Task: estimate the HSE06 result for a (1 0 0) slab of Al2SeS2 in No. 109 (outermost layer Al, subsurface a half-occupied layer of S and Al2Se2S2, from the bulk band edges).
Answer: electron affinity χ 2.78 eV

Task: estimate the r2SCAN+rVV10 result for the (001) surface of Co(C4H6N8)(N3)2 in P-1 (ending in N over H, from the bulk band edges).
Answer: electron affinity χ 4.33 eV